Simulation summary

| Crystal | Space group | Method | Result |
|---|---|---|---|
| C14H10IN3O2 | P-1 | r2SCAN+rVV10 | mean Bader charge (C) 0.09 e; mean Bader charge (H) 0.09 e; mean Bader charge (O) -0.50 e; mean Bader charge (N) -0.43 e; mean Bader charge (I) 0.13 e |
| YK2P2S7 | C2 | r2SCAN+rVV10 | mean Bader charge (K) 0.85 e; mean Bader charge (Y) 2.05 e; mean Bader charge (P) 1.52 e; mean Bader charge (S) -0.97 e |
| BiSr6As2I3 | C2/m | r2SCAN+rVV10 | mean Bader charge (Sr) 1.44 e; mean Bader charge (Bi) -1.95 e; mean Bader charge (As) -2.04 e; mean Bader charge (I) -0.87 e |
| LaMoN3 | P4mm | r2SCAN | mean Bader charge (La) 2.00 e; mean Bader charge (Mo) 2.30 e; mean Bader charge (N) -1.43 e |